Computed values

Q: What does r2SCAN, of the electrons alone, at long wavelengths give for orthorhombic ordered Zr0.5Ti0.5O2 (space group Pca2_1, no. 29)?
A: The optical refractive index is 2.370 and the refractive index anisotropy (Δn) is 0.173.
As measured, Zr0.5Ti0.5O2 (Pbcn) has a refractive index of 2.2 (film, at 500 nm).

Q: What does r2SCAN, of the electrons alone give for hexagonal AlRhO3 (aluminum rhodium oxide) (space group P6_3/mmc, no. 194)?
A: The optical refractive index is 2.411 and the refractive index anisotropy (Δn) is 0.540.

Q: What does r2SCAN, of the electrons alone, at long wavelengths give for Pb6Sb6S17 (space group P21212)?
A: The optical refractive index is 3.212 and the refractive index anisotropy (Δn) is 0.541.

Q: What does r2SCAN, of the electrons alone, at long wavelengths give for orthorhombic V2O5 (vanadium oxide) (space group Cmcm, no. 63)?
A: The optical refractive index is 2.631 and the refractive index anisotropy (Δn) is 0.251.
Experiment gives V2O5 (Pmmn) a refractive index of 2.42.

Q: What does r2SCAN, of the electrons alone, at long wavelengths give for K3Lu(PO4)2 (space group P-3m1)?
A: The optical refractive index is 1.622 and the refractive index anisotropy (Δn) is 0.022.

Task: estimate the r2SCAN, of the electrons alone, at long wavelengths result for Cs2Cd2W3O12 (space group R3).
Answer: optical refractive index 1.562 and refractive index anisotropy (Δn) 0.006

Q: What does r2SCAN, of the electrons alone give for zinc-blende BSb?
A: The optical refractive index is 3.289 and the refractive index anisotropy (Δn) is 0.000.

Q: What does r2SCAN, of the electrons alone, at long wavelengths give for rhombohedral O12Rb4SbTa3 (space group R3m, no. 160)?
A: The optical refractive index is 2.168 and the refractive index anisotropy (Δn) is 0.007.

Task: estimate the r2SCAN, of the electrons alone, at long wavelengths result for RbReO4 (space group I41/a).
Answer: optical refractive index 1.602 and refractive index anisotropy (Δn) 0.026

Task: estimate the r2SCAN, of the electrons alone, at long wavelengths result for cubic Cs2NaGaF6 (cesium sodium gallium fluoride) (space group Fm-3m, no. 225).
Answer: optical refractive index 1.510 and refractive index anisotropy (Δn) 0.000

Task: estimate the r2SCAN, of the electrons alone, at long wavelengths result for tetragonal CsCaTaO4 (cesium calcium tantalum oxide) (space group P4/nmm, no. 129).
Answer: optical refractive index 1.973 and refractive index anisotropy (Δn) 0.048

Task: estimate the r2SCAN, of the electrons alone, at long wavelengths result for beta-AgI.
Answer: optical refractive index 2.141 and refractive index anisotropy (Δn) 0.013
In experiments on it, the refractive index is 2.22 (wurtzite) and the size of the birefringence is 0.01 (iodyrite, single crystal, at 589 nm).